{"compound": "BiSbSeTe2", "space_group": "R-3m", "system": "sheet, 1 layer", "method": "r2SCAN+D4", "hole mass (harmonic mean over directions) [m_e]": 0.302}
{"compound": "ordered Al₀.₂₅Ga₀.₇₅Te₀.₁₂₅S₀.₆₂₅Se₀.₂₅", "space_group": "#8", "method": "r2SCAN+D3(BJ)", "hole mass (harmonic mean over directions) [m_e]": 0.349}
{"compound": "Cd2SiGeP3As", "space_group": "P1", "method": "GLLB-SC", "hole mass (harmonic mean over directions) [m_e]": 0.241}
{"compound": "Cs4CrTe4", "space_group": "I-42m", "method": "BEEF-vdW", "hole mass (harmonic mean over directions) [m_e]": 2.884, "largest spin moment on one atom [μB]": 2.335}
{"compound": "CsAlTe₂", "space_group": "#15", "method": "r2SCAN+SOC", "hole mass (harmonic mean over directions) [m_e]": 1.059}
{"compound": "RbAuS2", "space_group": "Cmcm", "method": "mBEEF", "remark": "doubtful", "hole mass (harmonic mean over directions) [m_e]": 1.526}
{"compound": "CsRbK4Br6", "space_group": "C2/m", "method": "GGA-PBEsol", "hole mass (harmonic mean over directions) [m_e]": 1.314, "energy of mixing from CsK2Br3 and RbK2Br3 in the P-3m1 structure [meV/atom]": 1.405}
{"compound": "Sb₄SiSe₇S", "space_group": "#160", "method": "PBEsol+D3", "hole mass (harmonic mean over directions) [m_e]": 0.493, "energy of mixing from Sb4SiSe8 and Sb4SiS8 in the F-43m structure [meV/atom]": -6.918}
{"compound": "TeAsCl", "space_group": "#186", "method": "r2SCAN+D3(BJ)", "hole mass (harmonic mean over directions) [m_e]": 0.748}
{"compound": "Sr₅N₂S₂", "space_group": "#12", "method": "GGA-PBEsol", "hole mass (harmonic mean over directions) [m_e]": 2.087, "shear modulus (Hill average) [GPa]": 26.04, "Young's modulus (Hill average) [GPa]": 67.08, "Poisson's ratio (Hill average)": 0.288, "longitudinal speed of sound in a polycrystal [km/s]": 4.683, "transverse speed of sound in a polycrystal [km/s]": 2.555}
{"compound": "ordered Sr₃Al₀.₅Ga₁.₅As₄", "space_group": "#1", "method": "r2SCAN meta-GGA", "hole mass (harmonic mean over directions) [m_e]": 0.283, "energy of mixing from Sr3Ga2As4 and Sr3Al2As4 in the C2/c structure [meV/atom]": 0.274}
{"compound": "KCuH2", "space_group": "I-42d", "method": "MN12-L", "hole mass (harmonic mean over directions) [m_e]": 0.748}
{"compound": "Rb₂InBiBr₆", "space_group": "#146", "method": "r2SCAN meta-GGA", "hole mass (harmonic mean over directions) [m_e]": 0.233}
{"compound": "ordered Cd₀.₂₅Hg₀.₅Zn₀.₂₅S", "space_group": "#121", "method": "mBEEF", "hole mass (harmonic mean over directions) [m_e]": 0.265}
{"compound": "Pb4STeSe2", "space_group": "P21/m", "method": "GGA-PBEsol", "remark": "doubtful: the gap is so narrow that the bands may be inverted", "hole mass (harmonic mean over directions) [m_e]": 0.100}
{"compound": "ordered BeGeP₀.₅Sb₀.₅As", "space_group": "#5", "method": "DFT-LDA", "remark": "doubtful: the gap is so narrow that the bands may be inverted", "hole mass (harmonic mean over directions) [m_e]": 0.154}
{"compound": "K₅AuI₄", "space_group": "#139", "method": "r2SCAN+D3(BJ)-ATM+SOC", "remark": "doubtful", "hole mass (harmonic mean over directions) [m_e]": 7.785}
{"compound": "Cu₃AgGa₄O₈", "space_group": "#166", "method": "r2SCAN meta-GGA", "hole mass (harmonic mean over directions) [m_e]": 0.972}
{"compound": "Sr₈BiSb₃O₂", "space_group": "#38", "method": "r2SCAN meta-GGA", "hole mass (harmonic mean over directions) [m_e]": 0.304}
{"compound": "MgSn₃PbSe₅", "space_group": "#8", "method": "r2SCAN meta-GGA", "remark": "doubtful: the gap is so narrow that the bands may be inverted", "hole mass (harmonic mean over directions) [m_e]": 0.138}
{"compound": "SrSiAs2O8", "space_group": "C2/m", "method": "GGA-PBEsol", "remark": "doubtful", "hole mass (harmonic mean over directions) [m_e]": 1.971}
{"compound": "Ba₃Mg₄Zn₂Sb₆", "space_group": "#157", "method": "r2SCAN meta-GGA", "hole mass (harmonic mean over directions) [m_e]": 0.211, "energy of mixing from BaZn2Sb2 and BaMg2Sb2 in the P-3m1 structure [meV/atom]": 8.131}
{"compound": "ordered ScTa₀.₅Nb₀.₅O₄", "space_group": "#71", "method": "GGA-PBEsol", "hole mass (harmonic mean over directions) [m_e]": 2.087, "shear modulus (Hill average) [GPa]": 93.38, "Young's modulus (Hill average) [GPa]": 242.6, "highest zone-centre vibration of the computed cell [cm⁻¹]": 806.3, "Poisson's ratio (Hill average)": 0.299, "longitudinal speed of sound in a polycrystal [km/s]": 7.514}
{"compound": "SnSi3S6", "space_group": "R3", "method": "rev-vdW-DF2", "hole mass (harmonic mean over directions) [m_e]": 0.715}